DFT results

| crystal | system | method | remark | result |
|---|---|---|---|---|
| dissociation step *CHCCCHCHC → *CCHCHC + *CHC on the (211) facet of Ir | - | r2SCAN+rVV10//rev-vdW-DF2 | the same calculation in rev-vdW-DF2 missed its lab check | E_TS − E_IS, with the adsorbed reactant as initial state 1.09 eV |
| reaction Ti(N(CH3)2)2(Cp)* → Ti(N(CH3)2)(Cp)* + N(CH3)2* on Si-terminated TiSi(210) (axes b < c < a) | - | RPBE//rev-vdW-DF2 | - | E_TS − E_IS, with the adsorbed reactant as initial state 0.15 eV |
| reaction Mo((CH3)3CN)2(N(CH3)2)2* → Mo((CH3)3CN)2(N(CH3)2)* + N(CH3)2* on Mo(110) precovered with 4.6 O per nm² | A = 1.75 nm² | RPBE//rev-vdW-DF2 | the reactant is unbound in this method, so this means little | E_TS − E_IS, with the adsorbed reactant as initial state 0.51 eV |
| dissociation step *CH2N(CH2)CHC(CH2)O → *CH2NCHC(CH2)O + *CH2 on the (111) facet of Cu | - | rev-vdW-DF2 | this method missed its lab check | E_TS − E_IS, with the adsorbed reactant as initial state 1.49 eV |
| the reaction PF3* → PF2* + F* on Ru(0001) | - | r2SCAN+rVV10//rev-vdW-DF2 | the same calculation in rev-vdW-DF2 missed its lab check | E_TS − E_IS, with the adsorbed reactant as initial state 0.92 eV; E_TS − E(gas-phase reactant) -1.32 eV |
| CH3CH(CH3)NCHCNC(CH3)CH3* → CH3CH(CH3)NCHCNC(CH2)CH3* + H* on Ni(111) | - | rev-vdW-DF2 | this method missed its lab check | E_TS − E_IS, with the adsorbed reactant as initial state 0.81 eV |
| the reaction CCC* → C2* + C* on Si-terminated Mo5Si3(110) | - | r2SCAN+rVV10//rev-vdW-DF2 | the same calculation in rev-vdW-DF2 missed its lab check; the saddle has no imaginary mode on a rigid slab | E_TS − E_IS, with the adsorbed reactant as initial state 2.02 eV |
| PH3(ads) → PH2(ads) + H(ads) on Si-terminated Mo3Si(110) | - | rev-vdW-DF2 | this method missed its lab check | E_TS − E_IS, with the adsorbed reactant as initial state 0.42 eV; E_TS − E(gas-phase reactant) -0.91 eV |
| the reaction Ir(PF3)* → Ir* + PF3* on Si-terminated IrSi(011) (axes b < a < c) | - | rev-vdW-DF2 | this method missed its lab check | E_TS − E_IS, with the adsorbed reactant as initial state 1.81 eV |
| H2O(ads) → OH(ads) + H(ads) on Si-terminated CoSi2(111) | - | RPBE//rev-vdW-DF2 | - | E_TS − E_IS, with the adsorbed reactant as initial state 0.47 eV; E_TS − E(gas-phase reactant) 0.45 eV |
| the reaction SiCl* → Cl* + Si* on Si-terminated tetragonal WSi2(112) | - | optB88-vdW//rev-vdW-DF2 | the same calculation in rev-vdW-DF2 missed its lab check | E_TS − E_IS, with the adsorbed reactant as initial state 0.35 eV |
| the reaction OH* → H* + O* on W(110) | - | RPBE//rev-vdW-DF2 | - | E_TS − E_IS, with the adsorbed reactant as initial state 0.49 eV |